DFT-LDA predicts that the trigonal Al2AsGaSr(11-20) surface (space group P3m1) (4.2 Å film) (remark: doubtful: it includes the strain energy of another functional's geometry) has a surface energy of 0.78 J/m2. GGA-PBE gives the trigonal AsGa2InSb2(11-20) surface (space group P3m1) (6.6 Å film) an ionization potential of 4.77 eV. HSE06@PBE gives the phenacite-type germanium nitride(0001) surface (4.6 Å film) a computed band gap of 1.55 eV. GGA-PBE predicts that the pyrite-type iridium oxide(1 1 0) surface (6.9 Å film) has a work function of 5.06 eV. DFT-LDA gives Te(Cd)^{0} in zinc-blende cadmium telluride (space group F-43m) (32-atom cell, Cd-rich) a formation energy of 3.01 eV. DFT-LDA predicts that V(As)^{0} (site 5 of 6) in orthorhombic AlAs6InSc3Y (space group Pmm2) (24-atom cell, from the pure elements) (remark: doubtful: it includes the strain energy of another functional's geometry) has a formation energy of 2.48 eV. GGA-PBEsol gives F substituting for O in InCu3O2 (space group R-3m) (1 in 8) a mean distance from the doped site to its 3 nearest neighbours of 2.532 Å and a change in volume per atom of -1.759 %. PET-OMat-S+D3(BJ) (machine-learned potential) gives Br(Te) in trigonal Ga4S2SeTe (space group P3m1) (1 in 4) a substitution energy of -0.70 eV. HSE predicts that HfTiV2O8 (space group Pm) has a magnetic moment of 0.17 μB/atom. GGA-PBEsol predicts that the rhombohedral AuPd(10-10) surface (space group R-3m) (6.5 Å film) has a surface energy of 1.62 J/m2. GGA-PBEsol gives the (110) surface of rock-salt RbBr (space group Fm-3m) (4.8 Å film) a mean distance to the nearest neighbour of 3.254 Å, a distance between the film's outermost nuclei of 2.295 Å and a shortest distance between two atoms of 3.254 Å. GGA-PBE predicts that the hexagonal C2NbTa(11-20) surface (space group P-6m2) (5.5 Å film) has a work function of 3.85 eV. vdW-DF-cx predicts that rhombohedral BiLi2NbO6 (space group R-3) has an electron effective mass of 0.75 m_e. When WS2 (P63/mmc) is measured, the band gap is 1.35 eV (indirect, bulk). PW91 predicts that 2H-tungsten disulfide has a computed band gap of 0.99 eV. GGA-PBEsol predicts that trigonal CdCuS2 (space group P3m1) has a density of states within about 0.2 eV of the Fermi level of 0.534 states/eV per atom and a mean Fermi velocity of 3.649 10⁵ m/s. GGA-PBE gives Ga(Ge) in tetragonal GeSiW (space group I4mm) (1 in 9) a substitution energy of -0.19 eV. GGA-PBEsol predicts that the trigonal C2GeSi2Sn(11-20) surface (space group P3m1) (5.2 Å film) has a mean distance to the nearest neighbour of 1.969 Å, a distance between the film's outermost nuclei of 4.840 Å and a shortest distance between two atoms of 1.652 Å. GGA-PBE predicts that rhombohedral Al2NP (space group R-3m) has a density of states within about 0.4 eV of the Fermi level of 0.189 states/eV per atom. DFT-LDA gives the monoclinic GeSi3TiZr(1 0 0) surface (space group C2) (4.3 Å film) a mean distance to the nearest neighbour of 2.480 Å, a distance between the film's outermost nuclei of 2.392 Å and a shortest distance between two atoms of 2.391 Å. GGA-PBEsol predicts that the trigonal Mg2O3Zn(10-10) surface (space group P-3m1) (10.4 Å film) (remark: doubtful: the gap is so narrow that the bands may be crossed or inverted) has a computed band gap of 0.09 eV. GGA-PBEsol gives P(O) in tetragonal cuprous oxide (space group P4_2/nnm) (under +0.8% of biaxial strain in the (001) plane, 1 in 8) a lattice constant a of 4.283 Å, a lattice constant c of 4.372 Å, a mean distance from the doped site to its 4 nearest neighbours of 2.127 Å and a change in volume per atom of 5.554 %. GGA-PBE predicts that a two-dimensional crystal of PtSeTe (remark: doubtful) has an electron affinity of 3.79 eV. In the lab, undoped Ag2S (P21/c) shows a band gap of 1.1 eV (approximate value). GGA-PBEsol predicts that Ag(S)^{0} in orthorhombic silver sulfide (space group Cmcm) (under -1% of biaxial strain in the (001) plane, 24-atom cell) has a computed widest gap near the Fermi level of 0.278 eV and a computed gap between filled and empty levels of 0.000 eV. DFT-LDA predicts that Hf4ZnSn (space group C2/m) has a density of states within about 0.2 eV of the Fermi level of 0.489 states/eV per atom. GGA-PBE predicts that a (001) film of TiRuSi (about 7 Å thick (on the ordered crystal's own axes), with Al for the outermost Si) has a mean distance to the nearest neighbour of 2.460 Å, a height between the outermost atoms of 6.019 Å and a distance from a replaced site to the nearest atom of the rest of the film of 2.471 Å. PET-MAD-S 1.6 (machine-learned potential) gives cubic N4Th3Y (space group Pm-3m) a formation energy of -1.81 eV/atom. When Al2O3 (phase not stated) is measured, the mean surface energy is 0.9 J/m². GGA-PBEsol predicts that the θ-alumina(1 0 0) surface (space group C2/m) (22.9 Å film) has a surface energy of 0.76 J/m2. PBE0@PBE predicts that Se(Cl) (site 6 of 6) in monoclinic Br3Cl3Ir2 (space group Pm) (1 in 12) has a computed gap between filled and empty levels of 2.196 eV, a net spin moment of the cell of 1 μB and a largest spin moment on one atom of 0.246 μB. DFT-LDA gives W(Ni)^{0} in monoclinic nickel tungstate (space group P2/c) (24-atom cell) (remark: not the ground state; doubtful: the moment doesn't fit the electron count, so bands are partly filled on this k-mesh) a net spin moment of the cell of 4.621 μB and a largest spin moment on one atom of 1.201 μB. MACE-MPA-0 (machine-learned potential) gives trigonal N6Nb3TaV2 (space group P3m1) a formation energy of -1.00 eV/atom. GGA-PBEsol gives a neutral Pt-on-Fe antisite (site 2 of 2) in Fe2Pt3Ni3 (space group Pmm2) (32-atom cell, from the pure elements) a formation energy of 0.50 eV. r2SCAN+D3(BJ) predicts that a two-dimensional crystal of orthorhombic S5TaV (space group Pmm2) (2 layers) has a density of states within about 0.2 eV of the Fermi level of 0.207 states/eV per atom.